First-principles data

crystal & system & method & remark & mean energy of the second-lowest minority-spin Ce f level in the conduction band (above the valence band edge) [eV] & bottom of the second-lowest minority-spin Ce f level in the conduction band (above the valence band edge) [eV] & top of the second-lowest minority-spin Ce f level in the conduction band (above the valence band edge) [eV] & filling of the second-lowest minority-spin Ce f level in the conduction band [%] & share on Ce of the second-lowest minority-spin Ce f level in the conduction band [%] \\
\hline
α-Ga$_{2}$O$_{3}$ (R-3c) doped with Ce on 1.56% of the Ga sites (6.5×10²⁰ cm⁻³) & periodic dopants in the neutral charge state, lattice vectors of the r2SCAN-relaxed undoped host, spin-orbit effects omitted & TASK on r²SCAN geometries & not checked against measurements; dopant states pin the Fermi level, so the carrier count is an estimate & 7.16 & 7.13 & 7.19 & 0.0 & 70 \\
cubic SrTiO3 (Pm-3m) with Ce on 6.25% of the Sr sites (1.0×10²¹ cm⁻³) & periodic array of neutral dopants, at the undoped r2SCAN lattice, no spin-orbit coupling & TASK on r²SCAN geometries & not checked against measurements; forms that distort the whole host were lower & 5.06 & 5.01 & 5.14 & 0.0 & 63 \\